Calculated properties

Compound & Case & Functional & La-Br distance [Å] \\
\hline
gaseous LaBr⁻ & doublet, anion of: lanthanum monobromide & ωB97X-D3(BJ) & 2.773 \\